Simulation summary

Crystal & Space group & Method & Remark & Result \\
\hline
sodium palladium gold oxide NaPdAuO4 & Imma, orthorhombic & DFT-r2SCAN & - & electron band mass 5.80 m_e \\
Rb3HgNp2O9 & P-3m1 & DFT-r2SCAN & - & magnetic moment 0.07 μ_B/atom \\
Sr4Zn2In & R-3m & DFT-r2SCAN & - & plasma energy ħω_p 2.89 eV; Fermi velocity vF (rms) 3.69 ×10⁵ m/s; ρλ 24.8 ×10⁻¹⁶ Ω m²; lowest plasma frequency ωp 2.72 eV; largest principal plasma frequency 2.97 eV; electrical resistivity times electron mean free path (ρ·λ) for transport along the best axis 23.3 ×10⁻¹⁶ Ω m² \\
scandium titanium platinum nitride ScTi2PtN & I4/mcm, tetragonal & DFT-r2SCAN & - & ε2^inter(3 eV) 14; ε2^inter(5 eV) 11 \\
C19H10BrCl3O & P-1, triclinic & r2SCAN+rVV10 & - & volume 12.1 Å3/atom \\
LaSc2Al3 & P4/mmm & DFT-r2SCAN & - & ρ × λ (worst axis) 43.8 ×10⁻¹⁶ Ω m² \\
ordered Sr0.5Ca0.5RuO3 & Pmc2_1, orthorhombic & DFT-r2SCAN & metallic, and in good metals electrons carry most of the heat & bulk/shear modulus ratio 2.34; speed of sound (longitudinal) 7.07 km/s; transverse elastic wave velocity vt 3.69 km/s; Debye velocity 4.13 km/s; Debye temperature TD 540 K; glass limit of κ_lat 1.6 W/m·K \\
BaP2S6 & C2/c, monoclinic & r2SCAN+rVV10 & - & volume 25.8 Å3/atom \\
sodium lanthanum europium hydride NaLaEuH6 & P3, trigonal & DFT-r2SCAN & - & volume 13.4 Å3/atom \\
Mg-Mn-Pt compound MgMnPt2 & P4/mmm, tetragonal & DFT-r2SCAN & - & Mn quadrupolar coupling constant CQ (absolute value) 16.5 MHz; highest Mn NQR frequency 4.94 MHz \\
potassium lead thorium telluride K2PbThTe4 & P2/m, monoclinic & r2SCAN+rVV10 & - & convex hull distance ΔE_hull 3 meV per atom; atomization energy per atom 3.89 eV per atom; density 5.68 g/cc; ΔHf (incl. SOC) -1.194 eV per atom \\
Sr2GdTaO6 & P21/c & DFT-r2SCAN & - & electron effective mass me* along the b direction 0.76 m_e; electron effective mass me* at 3° from the (001) normal 0.83 m_e; conduction-band effective mass at 3° from the a axis 0.89 m_e \\
Ba3As2O6 & P-1, triclinic & DFT-r2SCAN & - & electron band mass 2.60 m_e \\
CuTi2O2(PO4)2 & P2_1/c, monoclinic & r2SCAN+U & - & largest on-site spin moment (sphere-integrated) 0.73 μB; avg. spin splitting (VBM − 1 eV to VBM) 0.024 eV; average spin splitting in the lowest 1 eV of unoccupied states 0.008 eV; relative energy of the lowest-lying non-altermagnetic spin structure (lowest altermagnet taken as zero) 0.0 meV per magnetic atom \\
Sc-Rh compound Sc5Rh & C2/m, monoclinic & DFT-r2SCAN & - & largest on-site spin moment (sphere-integrated) 0.43 μB \\
radium calcium bromide RaCaBr4 & P2/c, monoclinic & DFT-HSE06 & - & theoretical minimum vertical gap between the valence and conduction bands 5.49 eV; bandgap calculated with spin–orbit coupling (SOC) 5.35 eV; theoretical direct band gap with SOC 5.35 eV \\